First-principles data

Within DFT-r2SCAN, Ba2LaTaO6 (R-3) (ε_[1-100] = -0.75%, uniaxial) (remark: doubtful: the cells may differ in a second way, such as a distortion that only some of them made, so their differences needn't come from the stated change) is found to have a computed band gap Eg of 4.11 eV. Sc2Ge2O7 (P4_32_12) was studied in DFT-HSE06, where its computed band gap Eg equals 5.95 eV. MgCd2Zn2O5 (P1) was studied in DFT-HSE06, where its computed band gap Eg equals 1.97 eV. Within GW (G0W0@HSE06), MoCl6 (P-31m) is found to have a computed band gap Eg of 2.46 eV. Cd3HgTe4 (Fmm2) (ε_[110] = +1.5%, uniaxial) was studied in M06-SX, where its computed band gap Eg equals 1.11 eV. In experiments on Cd0.75Hg0.25Te (alloy, F-43m), the optical gap is 1.03 eV (film, electrodeposited, annealed at 300 C, optical absorption). Within DFT (LDA), Pt2Ga2Sn (P-3m1) is found to have a computed band gap Eg of 0.00 eV. VPt3 (P63/mmc) was studied in DFT-HSE06, where its computed band gap Eg equals 0.00 eV. CaPt2Au4 (I4/mmm) (-1.2% uniaxial strain along [110]) was studied in DFT-HSE06, where its computed band gap Eg equals 0.00 eV.